V2SiO6 (P4_2/mnm); HSE06; calculated energy band gap: 2.6 eV
Sc4N (P4/mmm); r2SCAN; volume: 19 Å^3/atom
Ti4Mn2N (Fd-3m); r2SCAN; calculated energy band gap: 0.0 eV
Zr8MnRu3O2 (R-3m), (10-11) face; r2SCAN; surface formation energy: 1.9 J/m²
Ti6Mn23 (Fm-3m); r2SCAN; energy gain of noncollinear order over the lowest collinear state: 0.0 meV per magnetic atom; energy lowering due to spin noncollinearity with the structure frozen: 0.0 meV per magnetic atom; energy gain of noncoplanar order over the lowest coplanar or collinear state: 0.0 meV per magnetic atom; stabilization energy of the most stable spin configuration found, collinear or not, relative to the trial's own configuration: 0.0 meV per magnetic atom; net magnetic moment per magnetic atom with unconstrained spin directions: 1.16 μ_B; net magnetization after relaxing the spin orientations: 0.75 T
Fe15ScO24 (R-3); r²SCAN+U; energy gain of noncollinear order over the lowest collinear state: 2.3 meV per magnetic atom; energy lowering due to spin noncollinearity with the structure frozen: 4.4 meV per magnetic atom; energy gain of noncoplanar order over the lowest coplanar or collinear state: 0.0 meV per magnetic atom; stabilization energy of the most stable spin configuration found, collinear or not, relative to the trial's own configuration: 6.1 meV per magnetic atom; angle between moments on the nearest non-collinearly aligned neighbours: 167 deg; net magnetic moment per magnetic atom with unconstrained spin directions: 0.00 μ_B
CaPd6TiSe2S6 (R-3), (12-32) face; r2SCAN; surface formation energy: 0.6 J/m²
In2Sn2O5 (C2/c); r²SCAN+rVV10; magnetization M: 0.0 μ_B/atom
Ni2NbO5 (Pbcn); r²SCAN+U; maximum magnetic moment on an individual atom: 1.66 μ_B; saturation magnetisation μ_0M_s: 0.00 T; magnetic energy difference ΔE = E_other − EFM (lowest-energy other order): -40 meV per magnetic atom
Mn5GeB2 (I4/mcm); r2SCAN; volume: 11 Å^3/atom
MgSbO(PO4) (P-1); r²SCAN+U+rVV10; ΔHf: -2.4 eV atom⁻¹
Mn4Pt2Cu2N (P4/mmm), (111) face; r2SCAN; surface formation energy: 1.7 J/m²
Fe4N3 (P-43m); r2SCAN; density: 5.81 g/cm³; cohesive energy of the solid: 4.65 eV atom⁻¹; D(EF): 0.835 per eV per atom
ErRu3O9 (R-3m); r2SCAN (remark: 4f moments left out); magnetization M: 0.0 μ_B/atom
Cu3GaO3 (Immm); r2SCAN; volume: 16 Å^3/atom
AlN (Fm-3m); G0W0@r²SCAN; calculated direct bandgap Eg,dir (G0W0 with SOC): 8.00 eV; calculated ΔEg (direct minus fundamental, SOC-corrected G0W0): 1.11 eV
Cu2ZnSnO4 (I-42m); r²SCAN+rVV10; calculated energy band gap: 0.0 eV
NiIn2Sb3 (C2/c); r²SCAN+rVV10; ΔHf: -0.1 eV atom⁻¹
NbO2I (Pnma); DD-r²SCANH with spin-orbit coupling; calculated energy band gap: 2.1 eV
Bi2B9S9 (P-3m1); r²SCAN+rVV10; ΔHf: -0.4 eV atom⁻¹
IrV2O7 (Pa-3); r²SCAN+rVV10; density: 4.33 g/cm³; energy above the convex hull of competing phases: 92 meV atom⁻¹; cohesive energy of the solid: 5.70 eV atom⁻¹; D(EF): 0.30 per eV per atom
KCr4O8 (I4/m); r2SCAN; magnetization M: 0.7 μ_B/atom [experiment: saturation moment per atom = 0.68 μB]
Cs2NaMo3O9F3 (R3); r²SCAN+rVV10; density: 4.46 g/cm³; energy above the convex hull of competing phases: -11 meV atom⁻¹; cohesive energy of the solid: 5.18 eV atom⁻¹
HfSnSe3 (Pnma); G0W0 with spin-orbit coupling; calculated energy band gap: 1.8 eV
GeSi2P4 (P-3m1); r²SCAN+rVV10; density: 3.07 g/cm³; energy above the convex hull of competing phases: 146 meV atom⁻¹; cohesive energy of the solid: 3.98 eV atom⁻¹; D(EF): 0.12 per eV per atom
Co2RuO4 (Imm2); r2SCAN; volume: 10 Å^3/atom
MgRu5 (Cmcm); r2SCAN; volume: 15 Å^3/atom
BaNi2TiO6 (P1); r²SCAN+U; ΔHf: -2.1 eV atom⁻¹
Ag2ZnSb (Pnma); r²SCAN+rVV10; ΔHf: 0.1 eV atom⁻¹
FePd2ZnP (P4/nmm); r2SCAN; magnetization M: 0.0 μ_B/atom
Fe2AlIrO6 (Pnnm); r2SCAN; volume: 10 Å^3/atom
ordered Sc0.8Al0.2N (Pmn2_1); r2SCAN; density: 4.11 g/cm³; energy above the convex hull of competing phases: 54 meV atom⁻¹; cohesive energy of the solid: 6.38 eV atom⁻¹